DFT results

With HSE06+D3(BJ), we obtain for YOI in P4/nmm a calculated Eg of 4.5 eV.